We ran r²SCAN on a Hf-on-Y substitution in cubic Y2O3 (Ia-3, cubic) (charge +1, on the Y site with 6 O at 2.25 to 2.33 Å, atom: Y with 6 O at 2.26 to 2.37 Å, 3.5 Å from the defect) and found that its Bader charge of Y (ground state) is 2.21 e and its change in the Bader charge of Y (from the perfect crystal) is 0.00 e.